First-principles data

At the r2SCAN+rVV10 level, a short-circuited capacitor of tetragonal P4mm BaTiO$_3$(001) with O-terminated IrO$_2$(110) electrodes (11 cation planes thick, ending in TiO2, rutile IrO2 strained to fit the film, abrupt single-domain model, polarity named as it started, planes counted from the interface that the polarization points away from) (remark: not checked against measurements; the film didn't stay uniform, so its phase and any polarization are only the starting ones) shows an out-of-plane polar cation-anion offset in cation plane 1 of 0.21 Å, an out-of-plane polar cation-anion offset in cation plane 2 of 0.19 Å, an out-of-plane polar cation-anion offset in cation plane 3 of 0.07 Å, an out-of-plane polar cation-anion offset in cation plane 4 of 0.06 Å, an out-of-plane polar cation-anion offset in cation plane 5 of 0.07 Å and an out-of-plane polar cation-anion offset in cation plane 6 of 0.06 Å. At the r2SCAN level, the Zn-Hf pair (ZnAl–HfAl) in corundum (alumina) (lowest-energy configuration for each charge state) (remark: not checked against measurements) shows a lowest principal value of the elastic dipole (positive if it expands the crystal) (charge 0) of 20.7 eV, a middle principal value of the elastic dipole (positive if it expands the crystal) (charge 0) of 26.7 eV and a highest principal value of the elastic dipole (positive if it expands the crystal) (charge 0) of 26.7 eV. According to PBEsol on HSE06 geometries, the Y-N pair (YHf–NO) in hafnium silicate (I4$_1$/amd) (charge q = 0, electron spin 1, symmetry ≈ Cs) (remark: such values missed their lab check; not corrected for spin contamination; values under 150 MHz may be the supercell's) has a zero-field splitting D (spin-spin part only) of 35149 MHz and a size of the zero-field splitting E (spin-spin part only) of 130 MHz. According to r2SCAN, Rh diffusion by exchange with a vacancy in hafnium carbide (Fm$\bar{3}$m) (substituting for Hf, as a complex with a vacant Hf site) (remark: not checked against measurements; a lower path may be missing; activation energies built on it missed their lab check) has a migration barrier (in all three dimensions) of 4.77 eV and a top of the highest hop in which the guest moves (above the lowest guest-vacancy pair) of 3.53 eV. At the rev-vdW-DF2 level, NH$_2$ on the hfac-covered Rh(211) surface (1.7 hfac nm⁻²) (1.78 nm² cell, hfac: hexafluoroacetylacetonate) (remark: the layer has a lower arrangement that the search missed; the search may have missed a lower arrangement of the layer) shows a shortest bond from adsorbate N to surface Rh of 2.04 Å and a N-H bond length within the adsorbate of 1.02 Å. According to RPBE on rescaled r2SCAN geometries, a free-standing 0.97 nm diameter [10-10] nanowire of NbSi2 (P6222) (42 atoms per repeat, as Nb14Si28, 300 K, current along the wire) (remark: not checked against measurements) has a ballistic conductance (Fermi level shifted by -0.2 eV) of 2.95 G₀, a ballistic conductance (Fermi level shifted by -0.1 eV) of 2.84 G₀, a ballistic conductance (Fermi level shifted by +0.1 eV) of 2.60 G₀ and a ballistic conductance (Fermi level shifted by +0.2 eV) of 2.95 G₀. At the HSE06 level, a Ti atom occupying a Zn lattice site (TiZn) in MgSe$_2$Zn (P$\bar{4}$m2) (atomically ordered alloy) shows a distance from the Ti atom to its nearest neighbour, Se (charge +2) of 2.38 Å, a displacement of the Ti atom from the lattice site (charge +2) of 0.01 Å, a distance from the Ti atom to its nearest neighbour, Se (charge 0) of 2.57 Å and a displacement of the Ti atom from the lattice site (charge 0) of 0.00 Å. At the optB86b-vdW on r2SCAN geometries level, Be diffusion by exchange with a vacancy in vanadium nitride (P$\bar{6}$m2) (V-site substitutional–vacancy pair, vacancy also on the V site) (remark: the same calculation in r2SCAN missed its lab check; a structure wasn't relaxed in its final electronic state) shows an activation energy of diffusion at a fixed vacancy concentration of 1.50 eV. According to LDA, polar orthorhombic (Pca21) HfO2 with Pr on 6.25% of the cation sites and compensating vacancies on 1.56% of the O sites (stress-free, one quasi-random Hf30Pr2O63 cell, uniform polarization reversal with the polar and spacer layers swapping roles) (remark: not checked against measurements) has an energy of the reversed state relative to the start, with the dopants left in place of 26.2 meV per formula unit and a spontaneous polarization (half the charge switched along c) of 50.4 μC/cm². At the DD-RSH-CAM level, an Au interstitial defect (Au$_{i}$) in hexagonal molybdenum ditelluride (remark: a lower state may be missing; a charge may not be stable; this method missed its lab check on levels) shows a zero phonon line (hole capture at charge 0) of 0.89 eV, a relaxation energy (hole capture at charge 0) of 0.15 eV, an emission peak if radiative (hole capture at charge 0) of 0.74 eV and an emission width at 300 K (hole capture at charge 0) of 0.21 eV. According to r2SCAN+rVV10, an unsupported 8-cation-layer (011) slab cleaved from ferroelectric o-Hf$_{0.5}$Zr$_{0.5}$O$_2$ (Pca21) (polar c axis, layer-by-layer Hf/Zr ordering, coverage of 3 H$_2$O on each face with 1 H⁺ relocated from the positive to the negative face, both per 37 Å²) (remark: not checked against measurements) has a mean bond length of O bound to 2 cations (at the polarization's positive face) of 2.01 Å and a mean Bader charge of O bound to 2 cations (at the polarization's positive face) of -1.28 e. According to HSE06, O-site N near the a-Al$_2$O$_3$/a-InGa$_3$Zn$_2$O$_8$ interface (1.1 Å into the amorphous InGa3Zn2O8 from interface 1, at a site bonded to 2 Ga + 1 In, Fermi level at the VBM of amorphous InGa3Zn2O8, against N2 molecules and O2 molecules) (remark: one site in one model; includes a wider rearrangement of the stack; not converged with the cell's size; not checked against measurements) has a formation energy (charge +3) of -2.43 eV, a formation energy (charge +2) of -0.44 eV and a formation energy (charge +1) of 1.98 eV. According to r2SCAN, an In atom (bonded to 6 O; 2.83 Å from the defect) at interstitial H (charge -1; as a hydroxyl; nearest metals Zn at 2.3 Å, Zn at 2.5 Å, In at 2.6 Å, In at 2.6 Å and In at 2.8 Å) in amorphous In-Zn-O with In:Zn = 1:2 (remark: such values missed their lab check, which had only other elements; a learned potential made the glass; it may ionize in a larger cell; metals trap two of the electrons, and in HSE06 such forms are almost never as stable as charge +1; includes a lasting rearrangement of the glass) has a quadrupole coupling C_Q of ¹¹⁵In of -191 MHz and a field-gradient asymmetry η of 0.70. According to LAK on r2SCAN geometries, an O atom (bonded to 4 In; to 3 In without the defect; 3.22 Å from the defect) at interstitial H (charge -1; as a hydroxyl; nearest metals In at 2.4 Å, In at 2.5 Å, In at 2.7 Å, In at 2.9 Å and Ga at 3.2 Å) in amorphous 10:1:1 indium-gallium-zinc oxide (remark: such values missed their lab check; a learned potential made the glass; it may ionize in a larger cell; metals trap two of the electrons, and in HSE06 such forms are almost never as stable as charge +1; includes a lasting rearrangement of the glass) has a quadrupole coupling C_Q of ¹⁷O of -1.84 MHz. According to PBEsol ΔSCF on r2SCAN geometries, an O atom (bonded to 1 Al at 2.01 Å, 1 Ti at 2.03 Å and 2 Hf at 2.09 to 2.12 Å; 2.4 Å from the defect's centre; 1.5 Å into the monoclinic HfO2(001) from the electrode's outer plane) at interstitial H (1.8 Å into the monoclinic HfO2(001) from the electrode's outer plane) in a stack of Ti$_3$AlC(001)/m-HfO$_2$(001)/Ti$_3$AlC(001) stack (remark: atoms' shifts narrowly missed their lab check; one small model of the interface; the stack's own moments are left out; the shift's zero is unsure by a few tenths of an eV) has a core-level O 1s binding-energy shift (relative to the mean line 3 to 5.5 Å from the metal in the monoclinic HfO2(001) without the defect) of -0.35 eV, an initial-state part of the O 1s shift (relative to the mean line 3 to 5.5 Å from the metal in the monoclinic HfO2(001) without the defect) of -0.06 eV and a final-state (screening) part of the O 1s shift (relative to the mean line 3 to 5.5 Å from the metal in the monoclinic HfO2(001) without the defect) of -0.29 eV. According to r2SCAN, interstitial carbon at the coincidence boundary between Al$_3$Sc(111) and the N-terminated (0001) surface of WC-type TaN (preferred interstitial site, one solute in every 0.87 nm², 1:4 surface cells coincident, 0° twist, TaN lattice strained by -1.6% and -1.6%) (remark: not checked against measurements; an idealized interface, with no sites tried inside the TaN) has a segregation energy from an interstitial site in bulk Al3Sc (negative if bound) of -0.09 eV. At the r2SCAN+rVV10 level, the reaction Si-O + NH3 → Si-NH2 + H-O of one molecule with one Si-O bond in La$_2$Si$_2$O$_7$ in non-crystalline form (for cleavage of an individual 1.63 Å Si–O bond chosen for a low-lying transition state, target Si bearing 4 O, departing O shared by 1 Si and 2 La at 100° and 130° to that bond) (remark: this method missed its lab check on reaction energies; a learned potential made the glass; other bonds change too; the search is unsure in glasses with a metal; includes a lasting rearrangement of the glass) shows a free energy of reaction (each gas at 1 bar, 25 °C) of 0.27 eV, a free energy of reaction (each gas at 1 bar, 400 °C) of 0.90 eV and a free energy of reaction (each gas at 1 bar, 900 °C) of 1.69 eV. At the optB88-vdW//rev-vdW-DF2 level, the conversion of adsorbed Ir(chd) plus adsorbed O into adsorbed Ir plus adsorbed cyclo[CH(O)CHCH$_2$CH$_2$CHCH] on iridium (100) (chd: 1,3-cyclohexadiene) (remark: this method puts whole depositions too far uphill) shows a reaction energy (each species adsorbed separately) of 0.34 eV. At the transition-state theory on rev-vdW-DF2 with r2SCAN+rVV10's prefactor level, an isolated W adatom on graphene under 3% biaxial tensile strain (remark: the same calculation in r2SCAN+rVV10 missed its lab check on barriers; assumes that the spin changes freely along the path; functionals disagree on its spin) shows a rate per path of hopping in the easiest direction (25 °C) of 4.3e+07 s⁻¹, a rate per path of hopping in the easiest direction (100 °C) of 3.4e+08 s⁻¹, a rate per path of hopping in the easiest direction (250 °C) of 3.6e+09 s⁻¹ and a rate per path of hopping in the easiest direction (400 °C) of 1.3e+10 s⁻¹. According to LDA + Kubo-Greenwood on PBEsol geometries, randomly placed Si atoms on Al sites in IrAl (Pm-3m) (11.8 per 100 lattice sites, or 24% of the Al sites, atoms at rest, averaged over directions) (remark: the extrapolation to zero broadening is over 20% unsure; may be somewhat high, as the method gives the perfect crystal a resistivity too; a cell changed shape, which a film might not allow) has a residual resistivity of 8.1 μΩ cm and a residual resistivity per defect concentration of 0.69 μΩ cm per % of sites. At the harmonic transition-state theory on RPBE//rev-vdW-DF2 level, the surface reaction O$_2$_ads → 2 O_ads at the Hf/N-terminated (100) surface of HfN (remark: no saddle was found on the path) shows a log10 of the forward rate constant in s⁻¹ (200 °C) of 13.0, a log10 of the forward rate constant in s⁻¹ (300 °C) of 13.1, a log10 of the forward rate constant in s⁻¹ (400 °C) of 13.1, a log10 of the backward rate constant in s⁻¹ (300 °C, per site at unit coverages) of -17.8 and a log10 of the reaction probability per collision from the gas (300 °C) of 0.0. At the HSE06 at r2SCAN's lattice level, the H-Zn pair (H$_{i}$–Zn$_{Ga}$) in CuAu-I ordered As$_2$GaIn (In and Ga in alternate (001) planes (the real alloy is mostly random), charge 0, Cs symmetry, local vibrational mode: the 2nd highest of 3, a bend or wag of H across its bond to As) shows a harmonic wavenumber (64-site cell, one k-point) of 486 cm-1. At the r2SCAN+rVV10 level, the reaction SiH3CH3(g) → SiH2CH3* + H* (dissociative adsorption; SiH2CH3 goes to the Ge atom and H to the Sn atom) at the two atoms of one dimer (bare Ge and bare Sn) on H/Ge(001)-(2×1), H-covered everywhere but the reaction site (lateral cell area of 2.56 nm²) shows a zero-point correction to the activation barrier (from the adsorbed state) of -0.06 eV, a zero-point correction to the transition-state energy (relative to the separated reactants) of -0.04 eV, a zero-point correction to the adsorption energy before reaction of 0.02 eV and a zero-point correction to the reaction energy (from the separated reactants to the product) of 0.00 eV. At the r2SCAN level, the recoil ejection of MoO4 from the surface of monolayer of MoS2, then modified (S replaced by 2 O: 11.5 per nm²) (kick along the outward normal to the group MoO4 as a whole with ligands that it shared with its neighbours, which has 2 Mo-O and 3 O-Mo bonds to the surface and whose Mo lies 1.85 Å below the highest atom, 1.40 nm² cell at 0 K) shows a mean length of its Mo-O bonds to the surface (before the kick) of 2.17 Å, a mean length of its O-Mo bonds to the surface (before the kick) of 1.88 Å, a mean Mo-O bond length within the group (before the kick) of 1.92 Å, a total Bader charge of the group (before the kick) of -0.86 e, a Bader charge of the kicked Mo (before the kick) of 2.43 e and a mean Bader charge of the Mo bonded to it (before the kick) of 2.14 e. According to optB88-vdW//rev-vdW-DF2, AlCl3* → AlCl2* + Cl*, Al/Sc-terminated Al3Sc(111), 2.5 Me-amd nm⁻² precoverage (2.03 nm² cell, Me-amd: N,N'-dimethylacetamidinate) (remark: the same calculation in rev-vdW-DF2 missed its lab check on clean surfaces' barriers; the layer rearranges into a higher form than its reference, and a lower one may exist; the saddle has no imaginary mode on a rigid slab) has an activation barrier from the adsorbed reactant of 0.46 eV. According to rev-vdW-DF2//r2SCAN+rVV10, the etch step (*O)SiF3 + HCl(g) + NH3(g) → *OH + NH3(g) + SiClF3(g) (HCl breaking the last Si-O back bond, with NH3 as the proton's relay; once the site has reacted with 1 HF) on hydroxylated α-quartz SiO$_2$(0001) (9.7 geminal silanols/nm²) (1.44 nm² slab model) (remark: not checked against measurements; a proton is already shared or passed in the adsorbed state) has a co-adsorption energy of both molecules before reaction (negative if bound) of -1.39 eV. At the r2SCAN+rVV10 level, the etch step (*Ge)SiH2F → *GeF + SiH2(g) (SiH2 leaving) on Ge(111) with a monolayer of H (one on each outermost Ge atom) (1.25 nm² slab model) (remark: other bonds change too) shows a length of the new Ge-F bond in the product of 1.77 Å. According to LAK on r2SCAN geometries, an O atom (neighbours Zn at 1.93 Å (which has 5 O), In at 2.09 Å (5 O), In at 2.12 Å (4 O), Zn at 2.36 Å (4 O); 4.39 Å from the defect) at an O vacancy holding one H (charge 0; as H on metal; the missing O was bonded to 3 In; nearest metals In at 2.0 Å, In at 2.2 Å, In at 2.3 Å, Zn at 3.1 Å and In at 3.1 Å) in am-InGaZnO$_4$ (remark: not checked against measurements; a learned potential made the glass; the structure isn't a minimum in HSE06; it may ionize in a larger cell; this form is never the stable one in HSE06) has an isotropic ¹⁷O hyperfine coupling of -56.7 MHz, a principal ¹⁷O hyperfine value (smallest in size) of -46.9 MHz, a principal ¹⁷O hyperfine value (middle in size) of -47.5 MHz and a principal ¹⁷O hyperfine value (largest in size) of -75.6 MHz. At the r2SCAN level, a Ga atom (neighbours O at 1.86, 1.90, 1.92, 1.97 and 1.99 Å; nearest metal Ga at 2.95 Å; 3.68 Å from the defect) at an O vacancy holding one H (charge 0; as H on metal; the missing O was bonded to 3 Ga; nearest metals Ga at 1.9 Å, Ga at 2.2 Å, Ga at 2.3 Å, Ga at 3.0 Å and Ga at 3.5 Å) in am-Ga$_2$O$_3$ (remark: a learned potential made the glass; this form is never the stable one in HSE06) shows a net s spin on the atom (in its PAW sphere) of 0.002 electrons, a net p spin on the atom (in its PAW sphere) of 0.002 electrons and a net d spin on the atom (in its PAW sphere) of 0.001 electrons. At the RPBE level, Ti diffusion along the coincidence interface of Ru(0001) with Si-terminated 3C-SiC(111) (matched at 4:3 surface cells, rotated by 30°, SiC strained by 1.4% and 1.4%) (remark: the same calculation in r2SCAN missed its lab check; an idealized interface) shows a segregation energy from its most stable site in bulk Ru (negative if bound) of -0.89 eV. According to r2SCAN+rVV10, an F atom (in F5Mo; bonded to Mo, and to 2 La of the surface; F-Mo 2.07 Å, F-surface La 2.70 to 2.71 Å) of reacted MoF6 (split into F5MoO (with O from the slab, on La) and F (on La)) on pristine (0001) facet of hexagonal-phase La$_2$O$_3$ (adsorbate coverage of 0.83 per nm²) (remark: other products may be lower) has a height above the adsorbate-free surface's top heavy atom of 1.1 Å. According to RPBE//r2SCAN+rVV10, the reaction NH2(surface) + HF(g) → F(surface) + NH3(g) on GaN(10-10), with one NH2 on each top Ga and one H on each top N, after replacing 4.1 NH2 per nm² by F (0.99 nm² cell) (remark: not checked against measurements) has a mean reaction energy (from zero up to this coverage) of -0.98 eV and a mean reaction energy (from 2.0 per nm² up to this coverage) of -0.87 eV.